First-principles data

Task: estimate the DFT-LDA result for wurtzite InN [P63mc] (+1% biaxial strain in the (0001) plane) (remark: doubtful: the gap is so narrow that the bands may be crossed or inverted).
Answer: theoretical energy band gap 0.02 eV
When unstrained InN (wurtzite, P63mc) is measured, the band gap is 0.7 eV (298 K, approximate).

Q: What does GGA-PBE give for CdZn3Se3Te [Pmm2] (+5.4% shear strain between [010] and [100])?
A: The average nearest-neighbor distance ⟨d_NN⟩ is 2.549 Å, the shortest Se–neighbor distance in the first coordination shell is 2.507 Å and the maximum first-shell Se–neighbour separation r_max is 2.673 Å.

Task: estimate the r²SCAN result for MnGa4 [Im-3m] (+1.2% biaxial strain in the (001) plane).
Answer: atomic volume 17.6 Å³/atom

Q: What does GFN1-xTB (tight binding) give for ordered Si0.5Ge0.5 [P-6m2] (-1% (10-10) biaxial strain) (remark: doubtful: the gap is so narrow that the bands may be crossed or inverted)?
A: The theoretical energy band gap is 0.10 eV.
When Si0.5Ge0.5 (alloy, amorphous) is measured, the optical gap is 1.43 eV (film, hydrogenated a-Si,Ge:H, about 50 at.% Ge, magnetron sputtered, Tauc plot).

Q: What does SevenNet-l3i5 (machine-learned potential) give for Hf3GeO8 [P-43m] (-2% (111) biaxial strain)?
A: The atomic volume is 10.7 Å³/atom.

Q: What does GGA-PBE give for cubic PbTiO3 [Pm-3m]?
A: The unit-cell parameter a is 3.969 Å, the density ρ is 8.051 g/cm3, the average nearest-neighbor distance ⟨d_NN⟩ is 2.149 Å, the shortest Pb–neighbor distance in the first coordination shell is 2.806 Å and the maximum first-shell Pb–neighbour separation r_max is 2.806 Å.
As measured, PbTiO3 (Pm-3m) has a = 3.964 Å (cubic perovskite, cubic phase). As measured, PbTiO3 (macedonite, tetragonal perovskite, P4mm) has a density of 7.82 g/cm³.

Q: What does MACE-MPA-0 (machine-learned potential) give for Sc3LaC [Pm-3m] (remark: without LO-TO splitting)?
A: The ω_max(Γ) is 210 cm^-1.

Q: What does GGA-PBE give for In5NP3As [Cc] (Cc order with 47% unlike pairs)?
A: The density ρ is 5.106 g/cm3, the average nearest-neighbor distance ⟨d_NN⟩ is 2.437 Å, the unit-cell parameter a is 7.088 Å, the lattice constant b is 20.73 Å, the cell length c is 7.087 Å and the angle between the a and c axes of the conventional cell is 109.2 deg.

Q: What does GGA-PBE give for TaNbRu5Co [Immm] ([100] axis strained by +3%, remaining dimensions unchanged)?
A: The average DOS within approximately ±0.2 eV of the Fermi level is 1.218 states/eV per atom, the E(ε) − E(0) is 17.11 meV/atom and the σ_uniaxial (tensile > 0) is 12.11 GPa.

Task: estimate the HSE03 result for ordered AlP0.5As0.5 [P3m1] (lattice parameters set to Ga2PAs values).
Answer: theoretical direct band gap 2.454 eV

Q: What does PET-OMAD-S (machine-learned potential) give for ordered GeS0.5Se0.5 [R-3m]?
A: The heat of formation is -0.26 eV per atom.

Task: estimate the mBJ result for Cd2Mg6S5Se3 [P3m1] ((0001)-plane biaxial strain: +3%, cell clamped out of plane).
Answer: conduction-band effective mass 0.37 m₀